Calculated properties

## bare Ru(0001) vs. a-HfO₂ (6.7 OH/nm²), initial uptake of tricarbonyl(trimethylenemethane)ruthenium after the inhibitor bis(dimethylamino)dimethylsilane (100 Pa; a layer with a one-molecule gap in each cell wherever it stays), precursor at 10 Pa
transition-state theory on rev-vdW-DF2//r²SCAN+rVV10 (no better than guessing on published processes) results
remark: this method missed its lab check on sticking probabilities; first steps on ideal surfaces, not a film's selectivity; one patch of a glass that a learned potential made; this approach missed its lab check on selectivity; uptake on HfO2 is rough; uptake on Ru(0001) may be too high
orders of magnitude by which uptake on Ru(0001) is faster than on HfO₂ at 350 °C: 13.2